Computed values

Q: What does r2SCAN+U give for Sr₇Cu₈ZnO₁₆ (Fmm2)?
A: The formation energy per atom is -1.8 eV per atom.

Task: estimate the HSE result for NASICON sodium titanium phosphate (spin-paired calculation).
Answer: formation energy per atom -2.7 eV per atom

Task: estimate the HSE06+D3 result for InSbSe₃ (Pnma).
Answer: formation energy per atom -0.5 eV per atom

Task: estimate the r²SCAN result for monoclinic wolframite scandium niobate.
Answer: formation energy per atom -3.4 eV per atom

Q: What does r2SCAN+rVV10 give for Y₄Ni₃Bi₈ (P4̄2m)?
A: The formation energy per atom is -0.6 eV per atom.

Q: What does r2SCAN+U give for GdMnO₄ (I4₁/amd)?
A: The formation energy per atom is -2.5 eV per atom.

Task: estimate the HSEsol result for K₈NaAg₇Bi₈Cl₄₀ (C2).
Answer: formation energy per atom -1.2 eV per atom

Q: What does r2SCAN+U give for Sr4Mg3BeCo4(PO4)8 (P1)?
A: The formation energy per atom is -2.7 eV per atom.

Q: What does PBE0 give for ScMoO₄ (Pbcn)?
A: The formation energy per atom is -2.7 eV per atom.

Task: estimate the r²SCAN result for Sr₂Au₃In₆ (P6̄2m).
Answer: formation energy per atom -0.6 eV per atom

Task: estimate the r2SCAN+rVV10 result for HfCuSi₂ (P4/nmm).
Answer: formation energy per atom -0.5 eV per atom

Task: estimate the r²SCAN result for c-indium oxide (spin-paired calculation).
Answer: formation energy per atom -1.9 eV per atom
When In2O3 (cubic, Ia-3) is measured, the formation enthalpy is -925.79 kJ/mol (298.15 K).

Task: estimate the r²SCAN result for Cs₂TeO₂F₄ (I4/mmm).
Answer: formation energy per atom -2.3 eV per atom

Q: What does r²SCAN give for Pb2SiSe4 (P21/c)?
A: The formation energy per atom is -0.6 eV per atom.

Q: What does r2SCAN+U give for CoF2 (P42/mnm)?
A: The formation energy per atom is -2.4 eV per atom.
Experiment gives it a formation enthalpy of -692 kJ/mol (single crystal, 298 K).

Task: estimate the r²SCAN result for Cs₂LiVO₄ (Cmc2₁).
Answer: formation energy per atom -2.5 eV per atom

Task: estimate the r²SCAN result for Ti₂Si₃ (Fmmm).
Answer: formation energy per atom -0.5 eV per atom

Task: estimate the r²SCAN result for filled β-Mn-type Mo₃Pt₂N.
Answer: formation energy per atom -0.4 eV per atom

Q: What does r2SCAN+rVV10 give for KTl₄Se₂I (I4/mcm)?
A: The formation energy per atom is -0.7 eV per atom.

Q: What does r2SCAN+rVV10 give for K₂WO₄ (potassium tungstate) (Pnma)?
A: The formation energy per atom is -2.4 eV per atom.
Measurements on K2WO4 (C2/m) find a formation enthalpy of -1581 kJ/mol.

Task: estimate the r²SCAN result for Ba₂Al₇Si (P4mm).
Answer: formation energy per atom -0.3 eV per atom

Q: What does r²SCAN give for Ca₂RuO₄ (dicalcium ruthenate) (P2₁/c)?
A: The formation energy per atom is -2.4 eV per atom.

Q: What does r²SCAN give for Ag₂GaBO₄ (I4̄)?
A: The formation energy per atom is -1.5 eV per atom.

Task: estimate the r2SCAN+rVV10 result for Sr₃BiP (P2₁/c).
Answer: formation energy per atom -1.2 eV per atom